First-principles data

Compound & Symmetry & Method & Reflectance (450 nm) [%] & Reflectance (550 nm) [%] & Reflectance (633 nm) [%] & Reflectance (650 nm) [%] \\
\hline
AuLa4C & C2/c & r2SCAN & 50 & 54 & 54 & 54 \\